First-principles data

crystal  symmetry  system  experiment  functional  remark  result
KBrCl6  #12  strained +4.5% in shear between [100] and [010]  -  DFT (PBEsol)  doubtful: it relaxed to a cell whose proportions differ from the given one's by over 8%  calculated lowest direct band-gap energy E_dir 1.775 eV
CsCl-type cobalt monosilicide  -  -  -  hybrid DFT (HSE06)  -  D(E) averaged from about 0.2 eV below to about 0.2 eV above EF 0.096 states/eV per atom; spin polarization near the Fermi level 47.21 %; largest atomic spin magnetic moment 1.026 μ_B
ordered Ba0.25Sr0.75TiO3  #38  in the BaSr3Zr4O12 lattice  -  DFT (r2SCAN)  -  mean NN distance 2.092 angstrom; average distance from the Ti site to its 6 nearest neighbors 2.079 angstrom
low quartz (silica)  -  -  electronic permittivity 2.4 (α-quartz), refractive index 1.544 (quartz, optical frequencies), size of the birefringence 0.009 (quartz, amethyst quartz)  r2SCAN+D3(BJ)-ATM  -  lowest optical-branch frequency at the BZ center (negative for an imaginary mode) 133.4 cm⁻¹; direction-averaged optical dielectric constant 2.405; orientationally averaged refractive index in the long-wavelength limit 1.551; optical anisotropy Δn (ne − no) 0.009
Co3CuInBi  P3m1  -  -  TM  -  net magnetization 0.33 μ_B/atom
AlIn2N2P  Imm2  -  -  MS-PBEl  -  calculated lowest direct band-gap energy E_dir 0.176 eV
Ti3In  P4/mmm  -  -  hybrid DFT (HSE06)  doubtful  mean magnitude of the group velocity on the Fermi surface 3.919 10⁵ m/s
MoWNb  #12  at 16 GPa  -  SCAN+rVV10  -  calculated band gap Eg 0.00 eV
KSbF4  #5  -  -  DFT (PBEsol)  -  static dielectric constant ε0 8.4
CaSbO3  #148  strained +3% in shear between [11-20] and [0001]  -  DFT (r2SCAN)  -  median optical transition energy 6.502 eV; E_strain 2.108 meV/atom; tangential stress 1.591 GPa
Ti6O  #162  +1% [0001] uniaxial strain  -  r2SCAN+rVV10  -  D(E) averaged from about 0.2 eV below to about 0.2 eV above EF 0.703 states/eV per atom
ZrNb2WC4  R3m  -  -  HSE12s  -  calculated band gap Eg 0.00 eV
CdGa4Bi4Se  R3m  -  -  PET-OMAD-S (machine-learned potential)  -  formation energy from the elements -0.06 eV atom⁻¹
Sn4CoAuPd2  #164  -  -  DFT (r2SCAN)  -  formation energy from the elements -0.24 eV atom⁻¹
Zn2Hg2SSe2Te  Amm2  on the lattice of Zn2Cd2SSe2Te  -  DFT (r2SCAN)  -  median optical transition energy 4.062 eV
SrPtSi3  I4mm  -  -  DFT (r2SCAN)  -  mean atomic volume 18.5 Å3/atom
Pb4MgSSe4  #87  -  -  DFT (r2SCAN)  -  a 9.468 angstrom; c-axis length 6.095 angstrom; mass density 7.300 g/cc; mean NN distance 2.824 angstrom
Fe5Co2Ni  I4/mmm  +2% biaxial strain in the (001) plane  -  EAM (force field)  -  E_strain 3.802 meV/atom; ⟨σ∥⟩ (tension positive) 2.706 GPa
Pb4MnSe2Te3  I4mm  -2.4% biaxial strain in the (001) plane  -  r2SCAN+rVV10  not the ground state  largest atomic spin magnetic moment 4.580 μ_B; E_strain 14.79 meV/atom; ⟨σ∥⟩ (tension positive) -3.380 GPa
Cr2OSBr2  #59  at 1.5 GPa  -  GW (G0W0@r2SCAN)  -  calculated band gap Eg 2.10 eV
AuNb  #123  -1% biaxial strain parallel to (001)  -  hybrid DFT (HSE06)  doubtful  E_strain 3.398 meV/atom
OsCaSrH6  #216  -  -  revPBE0  -  calculated lowest direct band-gap energy E_dir 4.649 eV
Ga4AgCuNi6  #139  -  -  DFT (r2SCAN)  -  mean atomic volume 12.1 Å3/atom
Hf3Pt2NiAl3  P-62m  -  -  DFT (r2SCAN)  -  a 7.050 angstrom; c-axis length 3.503 angstrom; mass density 11.73 g/cc; mean NN distance 2.623 angstrom; d_min(Hf–first shell) 2.782 angstrom; longest Hf bond length in the first coordination shell 3.079 angstrom
Ir6CrZr  #123  -  -  MACE-MPA-0 (machine-learned potential)  without LO-TO splitting  top zone-centre optical mode 219 cm⁻¹
Ta2V2CrRh  Cm  -  -  PET-OMat-S (machine-learned potential)  -  Hill shear modulus 74.07 GPa; polycrystalline Young's modulus (Hill) 198.6 GPa; max. Γ phonon freq. (computed cell) 288.3 cm⁻¹; configurational energy (Amm2 ordering taken as zero) 12.69 meV/atom; Hill-averaged Poisson ratio 0.341; polycrystalline longitudinal sound velocity 5.161 km/s
RaAs2O6  #162  +1.6% [1-100] uniaxial strain  -  DFT (PBEsol)  doubtful  orientationally averaged effective hole mass (harmonic average) 2.164 m₀
U2Rh2Sn  P4/mbm  -  -  DFT (PBEsol)  doubtful: the average over energy may be far from the value at the Fermi level itself, and can even change the other way  D(E) averaged from about 0.2 eV below to about 0.2 eV above EF 2.261 states/eV per atom
InNbTiC  #164  -  -  MACE-MPA-0 (machine-learned potential)  without LO-TO splitting  top zone-centre optical mode 531 cm⁻¹
PbAg2BeSe4  #82  -  -  MACE-MPA-0 (machine-learned potential)  without LO-TO splitting  top zone-centre optical mode 466 cm⁻¹
SnCdPb2Te4  #66  +0.8% [100] uniaxial strain  -  DFT (r2SCAN)  -  longest Sn bond length in the first coordination shell 3.196 angstrom; mean lateral strain ε_lat -0.244 %
Cu2ZnO3  P-3m1  -  -  DFT (PBEsol)  -  mean atomic volume 9.4 Å3/atom